Computed values

baddeleyite-type scandium oxyfluoride, ion: Cu, by: interstitial by the learned potential PET-MAD (on structures that it relaxed and DFT didn't) -> Cu interstitial migration barrier (MLIP) 1.53 eV
SrBe3O4 [P-62c], ion: Cu, by: interstitial by the learned potential PET-MAD (on structures that it relaxed and DFT didn't) -> Cu interstitial migration barrier (MLIP) 1.56 eV